Simulation summary

According to PBE+D3(BJ), a sheet of Pt2Se3Te [P3m1] (1 layer) has an energy of formation of -0.26 eV per atom. According to PET-OMat-S (machine-learned potential), In3GaN4 [Pm] has an energy of formation of -0.07 eV per atom. At the revPBE level, the MnP-type PtSi (1 0 0) surface (film 8.4 angstroms in thickness) (remark: doubtful: it includes the strain energy of another functional's geometry) shows a surface energy of 1.41 J/m². According to DFT (PBE), FeCoPd [P3m1] has a net moment of 1.57 μB per atom.